With HISS, we obtain for B at the C position (B_C) (site 3 of 3) in Ta6C3N [R3] (1/12 substitution) a DOS near E_F (about ±0.4 eV) of 0.312 states/eV per atom.

Calculations on SrNiSn2Pb [Imm2] with OFR2 yield a DOS near E_F (about ±0.4 eV) of 0.385 states/eV per atom.

Calculations on neutral interstitial Sb (Sb_i) in LaNiSb2 [P4/nmm] (32 atoms/cell) with r²SCAN yield a DOS near E_F (about ±0.4 eV) of 0.474 states/eV per atom.

Calculations on 1T-zirconium ditelluride with optB88-vdW yield a DOS near E_F (about ±0.4 eV) of 0.297 states/eV per atom.

With r²SCAN, we obtain for Pb at the vanadium position (Pb_V) in VPd3 [Pm-3m] (1/8 substitution) (remark: not the ground state) a DOS near E_F (about ±0.4 eV) of 0.926 states/eV per atom, a spin polarization near the Fermi level of 60.35 %, a total spin magnetic moment of the cell of 10.75 Bohr magnetons and a highest spin magnetic moment among all atomic sites of 1.886 Bohr magnetons.

With GGA-PBEsol, we obtain for V3Pt2 [Fmmm] a DOS near E_F (about ±0.4 eV) of 0.876 states/eV per atom.

Calculations on a neutral Al-on-Zr antisite (14-fold site) in Zr2Pd2Ag2InAl [P-4m2] (32-atom cell) with HSE yield a DOS near E_F (about ±0.4 eV) of 0.348 states/eV per atom.

Calculations on Nb2B3 [Cmcm] with optB88-vdW yield a DOS near E_F (about ±0.4 eV) of 0.292 states/eV per atom.

Calculations on ScPdCu3Ni [R3m] with r²SCAN yield a DOS near E_F (about ±0.4 eV) of 0.442 states/eV per atom and an excess enthalpy over a mechanical mixture of F-43m ScPdNi4 and F-43m ScPdCu4 of -13.73 meV/atom.

Calculations on a neutral Si vacancy (V_Si) in Pt5AgSi [P4/mmm] (28 atoms/cell) with GGA-PBEsol yield a DOS near E_F (about ±0.4 eV) of 0.782 states/eV per atom.

With r2SCAN+SOC, we obtain for La2Rh3Hg [R-3m] a DOS near E_F (about ±0.4 eV) of 0.612 states/eV per atom.

With rVV10, we obtain for a neutral Hf antisite on the Te site (Hf_Te) in Hf3ZrSe6Te2 [P2/m] (24 atoms/cell) a DOS near E_F (about ±0.4 eV) of 0.437 states/eV per atom.

With r²SCAN, we obtain for Mo2N (dimolybdenum nitride) [Pmmn] a DOS near E_F (about ±0.4 eV) of 0.387 states/eV per atom.

With DFT-LDA, we obtain for Mg at the Sc position (Mg_Sc) in ScCu5 [F-43m] (12.5% Mg doping) a DOS near E_F (about ±0.4 eV) of 0.498 states/eV per atom.

With r2SCAN+SOC, we obtain for Ca at the Ba position (Ca_Ba) (site 1 of 2) in NaBa3Ru2O9 [P-3m1] (1/6 substitution) a DOS near E_F (about ±0.4 eV) of 0.626 states/eV per atom.

With r2SCAN-L, we obtain for Cr2B [I4/mcm] a DOS near E_F (about ±0.4 eV) of 0.825 states/eV per atom.